First-principles data

LaSi3As5 in Cmcm; r²SCAN+rVV10; volume 23.3 Å^3/atom
GaCrGeS5 in P1, #1; r²SCAN+rVV10; volume 20.8 Å^3/atom
Ba8Se5S2 in I4/mmm, #139; SCAN; volume 37.9 Å^3/atom
Fe3Ni3Sb4 in P2/m, #10; r²SCAN+rVV10; volume 16.4 Å^3/atom
YIn3N4 in P-3m1, #164; r²SCAN; volume 15.5 Å^3/atom
Ag2TaSbO6 in C2/m, #12; r²SCAN; volume 14.2 Å^3/atom
Ti4Te5 in C2/m, #12, spin-restricted; r²SCAN+rVV10; volume 23.7 Å^3/atom
Th5Pt4Cd in P4/mbm, #127; r²SCAN; volume 25.0 Å^3/atom
RuWO6 in P21, #4; r²SCAN+rVV10; volume 12.3 Å^3/atom
CsCu2F6 in I41/amd, #141; r²SCAN+rVV10; volume 14.5 Å^3/atom
Ga2Mo3O12 in Pbcn, no spin; r²SCAN+U; volume 15.9 Å^3/atom
Ta3Te5 in C2/m, #12; r²SCAN+rVV10; volume 26.4 Å^3/atom
SnIr2O7 in C2221, #20; r²SCAN+rVV10; volume 10.9 Å^3/atom
Co8Sn in I4/mmm, #139; GGA-PBEsol; volume 11.3 Å^3/atom
NaSr11Ti8V4N24 in P4mm; GGA-PBEsol; volume 13.9 Å^3/atom
HfV2O5 in P21/c, #14; r²SCAN+U; volume 10.7 Å^3/atom
SrSmCrRuO6 in P21, #4; r²SCAN; volume 11.7 Å^3/atom
Y2ZnNiSe5 in Cm, #8; r²SCAN+rVV10; volume 25.1 Å^3/atom
V(AsO4)F in P41, #76; r²SCAN+U+rVV10; volume 12.5 Å^3/atom
CaZn2CoTe4 in Pnma, #62; r²SCAN; volume 30.0 Å^3/atom
CaMg15Si8 in Pm, #6; r²SCAN; volume 19.9 Å^3/atom
HfNi4As4 in P4/m, #83; r²SCAN+rVV10; volume 14.7 Å^3/atom
Ga2Te in C2/m, #12; r²SCAN+rVV10; volume 27.0 Å^3/atom
CaPbO3 in Pnma; r²SCAN+rVV10; volume 13.5 Å^3/atom